First-principles data

At the r2SCAN on HSE06 geometries level, the complex formed by a substitutional C dopant and a C interstitial defect in Si (charge 0, spin 1, about D2d symmetry, nucleus: Si with 4 Si at 2.35 to 2.36 Å, 9.24 Å from the atom with the most spin, mean of 8 alike) (remark: the isotropic part lacks core polarization) shows a ²⁹Si a_iso of -3.55 MHz and a ²⁹Si dipolar hyperfine coupling T (A∥ = a_iso + 2T) of -0.12 MHz.